Task: estimate the PBEsol ΔSCF on r2SCAN+rVV10 geometries result for a C atom (in C4F5; bonded to 2 F and C, and to C of the surface) of reacted hexafluorobutadiene (split into C5H3F5 (with CH3 from the slab, with no bond to the surface) and F (on Si)) on a-SiO2 (4.1 Si-CH3/nm²) (at a coverage of 0.69/nm²) (remark: not checked against measurements; one small patch, and a learned potential made the glass; other products may be lower).
Answer: C 1s core-level shift with respect to C bound to 2 F and another C in gaseous C4F6 -0.41 eV

Q: What does PBEsol ΔSCF on r2SCAN+rVV10 geometries give for a C atom (in C4H10Ga; bonded to 2 H, C and Ga; one of 2 alike) of reacted GaEt3 (split into C4H10Ga (on Ru) and C2H5 (on Ru)) on Ru(0001), with a quarter layer of O in hcp hollows (2×2) (coverage 0.99 per nm²) (remark: not checked against measurements; other products may be lower)?
A: The core-level C 1s binding-energy shift (relative to C bonded to 2 H, C and Ga in gaseous GaEt3, after adding the adsorbate-free surface's work function) is -0.91 eV.

Q: What does r2SCAN ΔSCF on r2SCAN+rVV10 geometries give for a C atom (in C12H11Mo; bonded to H and 2 C, and to 2 Mo of the surface) of reacted Mo(C6H6)2 (split into C12H11Mo (on Mo) and H (on Mo)) on bare (110)-oriented molybdenum surface (at a coverage of 0.89/nm²) (remark: not checked against measurements; other products may be lower)?
A: The core-level C 1s binding-energy shift (relative to C bonded to H, 2 C and Mo in gaseous Mo(C6H6)2, after adding the adsorbate-free surface's work function) is -0.88 eV, the initial-state part of the C 1s shift (relative to C bonded to H, 2 C and Mo in gaseous Mo(C6H6)2, after adding the adsorbate-free surface's work function) is 1.57 eV and the final-state (screening) part of the C 1s shift (relative to C bonded to H, 2 C and Mo in gaseous Mo(C6H6)2, after adding the adsorbate-free surface's work function) is -2.45 eV.

Task: estimate the HSE06 ΔSCF on r2SCAN+rVV10 geometries result for a C atom (bonded to H and 2 C; one of 5 alike) of intact adsorbed aniline on bare monoclinic-phase HfO2 (001) substrate (at a coverage of 0.95/nm²) (remark: not checked against measurements; the surface is metastable, as it has a lower form).
Answer: core-level C 1s binding-energy shift (relative to C bonded to H and 2 C in gaseous aniline, 1.39 and 1.39 Å from its heavy neighbours) 0.24 eV